Simulation summary

ordered MoSi₀.₅Ge₁.₅ [C2] by HSE06 hybrid DFT -> calculated bandgap 0.00 eV
Au₃RbTe₂ [P3̄m1] by HSE06 hybrid DFT -> minimum optical phonon frequency ω_min at the Γ point (imaginary modes negative) 17.49 cm^-1
AgAl₂CuTe₄ [I4̄], +1% biaxial strain in the (100) plane by r²SCAN+rVV10+SOC -> strain energy 1.101 meV per atom, average of the two in-plane principal stresses (tension taken as positive) 0.610 GPa
Ga₃ScSe₄Te₂ [C2] by r2SCAN meta-GGA (remark: doubtful: the cell and its end members may not have kept one structure) -> alloy formation enthalpy from the Immm parent compounds Sc₂Se₂Te and Ga₂Se₂Te 58.22 meV per atom